Calculated properties

tetragonal (P42/nmc) ZrO2 with Gd on 6.25% of the cation sites, Ti on 3.12% of the cation sites and compensating vacancies on 1.56% of the O sites, stress-free, one quasi-random Zr29Gd2TiO63 cell by DFT-LDA (remark: not checked against measurements) => mean optical dielectric constant 5.54